Calculations on the initial uptake of bis(cyclopentadienyl)dihydridomolybdenum with no inhibitor on OH-terminated Cu$_2$O(100) (5.6 bridging groups per nm², a model for native Cu oxide) relative to OH-terminated amorphous SiO$_2$ (4.1 groups per nm²) (precursor pressure of 10 Pa) with transition-state theory on optB88-vdW//r2SCAN+rVV10 (no better than guessing on published processes) (remark: r2SCAN+rVV10 missed its lab check on sticking probabilities; first steps on ideal surfaces, not a film's selectivity; one patch of a glass that a learned potential made; the slab has a lower form; this approach missed its lab check on selectivity; uptake on SiO2 may be too high; uptake on oxidised Cu may be too low) yield a log₁₀ of the uptake selectivity ratio, oxidized Cu over SiO$_2$, at 350 °C of -8.0.